r2SCAN+rVV10 gives Ga2FeSe4 [P-3m1] (remark: the magnetic order is undecided) a magnetic moment per atom of 0.00 Bohr magnetons per atom.

r2SCAN predicts that Ir5In2Sn5 [I4mm] has a magnetic moment per atom of 0.00 Bohr magnetons per atom.

HSE06 gives MgCu2SiSe2S2 [C2] a magnetic moment per atom of 0.00 Bohr magnetons per atom.

PBE0 gives Hf3Ca2O8 [C2/m] a magnetic moment per atom of 0.00 Bohr magnetons per atom.